r²SCAN run on monoclinic FeCu4Si2S7 (C2) (remark: not the ground state) finished: formation energy from the elements = -0.59 eV per atom
DFT-LDA run on rhombohedral SnNi4 (R-3m), using the Cu4Sn cell parameters finished: DOS near EF (about ±0.2 eV) = 1.629 states/eV per atom, spin polarization near the Fermi level = -64.33 %, maximum local spin moment = 0.667 μ_B